First-principles data

InGa4P5 (I-4m2), (100) surface, 3.9 Å film by DFT (r2SCAN) -> E_vac − E_VBM 5.58 eV
Ti₂MoN₃ (P4/mmm) by DFT (PBEsol) (remark: doubtful: the cell and its end members may not have kept one structure) -> E_mix (ref. MoN and TiN, both Pm-3m) -17.93 meV atom⁻¹
YbZn₂As₂ (P-3m1), (11-20) face, film thickness 6.2 Å by r2SCAN+SOC (remark: doubtful) -> work function φ 3.61 eV
Ga₂Al₂PSb₃ (Cm) by DFT (PBEsol) -> directional harmonic mean hole mass ⟨1/m_h*⟩⁻¹ 0.133 mₑ, Hill-averaged shear modulus G_H 33.30 GPa, polycrystalline Young's modulus (Hill) 84.09 GPa, Voigt-Reuss-Hill Poisson ratio ν_VRH 0.263, empirically predicted hardness H_V 5.028 GPa
Ca₆Zn₅Sn (Immm), (001) face, film thickness 7.7 Å by hybrid DFT (HSE06) -> work function φ 3.15 eV
SrAl₂Te₄ (Cccm), neutral Al on the Te site (AlTe) (site 2 of 2), relative to the pure elements, supercell of 28 atoms by hybrid DFT (HSE06) (remark: doubtful: it includes the strain energy of another functional's geometry) -> formation energy E_f 4.02 eV
AgInSiSe₄ (I-4) by mBJ -> calculated maximum bandgap in the neighbourhood of the Fermi energy 2.002 eV, calculated energy separation between the highest filled and lowest empty states 2.002 eV
Rb₂Pt₃S₄ (Fmmm) by optPBE-vdW -> calculated smallest valence-to-conduction band gap at the same k-point 1.485 eV
Sc₂Ir₂O₇ (Fd-3m), substitutional vanadium impurity at the Ir site, substitution level 1/8 by hybrid DFT (HSE06) -> mean density of states in a window of roughly ±0.4 eV centred on E_F 0.054 states/eV per atom, spin polarization near the Fermi level -91.37 %, net spin magnetization integrated over the cell 4 μ_B, maximum atom-resolved spin moment 0.584 μ_B
Rb₂ReCl₆ (Fm-3m), (111) face, film thickness 5.7 Å by r2SCAN+D3(BJ) (remark: not the ground state) -> maximum atom-resolved spin moment 2.061 μ_B
Zn4Te3Se (R-3m) by GLLB-SC -> directional harmonic mean hole mass ⟨1/m_h*⟩⁻¹ 0.381 mₑ
ordered HgSe₀.₂Te₀.₈ (I-4), substitutional Ga impurity at the Hg site (GaHg) (next to 4 Te), substitution level 1/15 by DFT (r2SCAN) -> cell length a 10.26 angstrom, lattice constant c 6.488 angstrom, average distance from the dopant site to its 4 nearest neighbors 2.671 angstrom, volume change per atom -0.146 %
Y4Ru3Ni, (100) film, about 7 Å thick ({110} on the underlying cubic axes) by DFT (r2SCAN) -> work function φ 3.80 eV
Zr3N2 (Immm) by DFT (r2SCAN) -> cell length a 3.278 angstrom, cell parameter along the b axis 4.508 angstrom, lattice constant c 9.918 angstrom, mass per unit volume 6.836 g/cm^3, nearest-neighbor distance averaged over all atoms 2.266 angstrom, N–neighbour distance averaged over the 6 closest atoms 2.273 angstrom
W₄Ta₃Mo₉ (Pm-3m) by PET-OMat-S (machine-learned potential) -> bulk modulus B_0 254 GPa
TiV₂Ru (F-43m) by DFT (PBEsol) (remark: without LO-TO splitting) -> highest optical phonon frequency at Γ 289 cm^-1
K₃F₂Br (Immm) by HSEsol -> calculated VBM–CBM gap 5.74 eV
MgLa₂CoC (P4/mmm), neutral La vacancy defect (VLa), relative to the pure elements, supercell of 30 atoms by DFT (r2SCAN) -> formation energy E_f 1.30 eV
MgHg₂Zn₂Se₅ (I-4m2) by hybrid DFT (HSE06) -> calculated smallest valence-to-conduction band gap at the same k-point 1.330 eV
Ni₂AuCuSn₄ (P-3m1), substitutional Cd impurity at the Sn site (CdSn) (next to 3 Cu and 3 Ni), substitution level 1/16 by r2SCAN+SOC (remark: doubtful: it includes the strain energy of another functional's geometry) -> substitution energy E_sub 0.52 eV
ordered PtS₁.₅Se₀.₅ (C2/m), isolated sheet, 1-layer by HSE06+D3 -> calculated smallest valence-to-conduction band gap at the same k-point 2.476 eV
Sc₃Mo₄ (I4/mmm), (100) face, film thickness 7.9 Å by DFT (r2SCAN) -> calculated VBM–CBM gap 0.00 eV
AsP₅ (Cm), isolated sheet, 1-layer by sX-LDA (remark: doubtful) -> E_vac − E_VBM 5.43 eV
Cs3Ag3P2 (R-3m), neutral P vacancy, 32-atom cell, from the pure elements by DFT (r2SCAN) -> formation energy E_f 2.81 eV